Computed values

## zinc indium selenide (space group Ama2)
PBE+D3 results
computed band gap: 0.86 eV
experimental value: ZnIn2Se4 (phase not stated): band gap 1.82 eV (one of three discrepant reported values)

## In₃BP₄ (space group Pmmm)
RPBE results
remark: doubtful: it relaxed to a cell whose proportions differ from the given one's by over 8%
computed band gap: 0.00 eV

## HfZrN2 (space group R-3m)
GGA-PBEsol results
computed band gap: 0.00 eV

## NbMoCo4 (space group F-43m), -3.6% biaxial strain in the (001) plane, other dimensions held
GGA-PBE results
computed band gap: 0.00 eV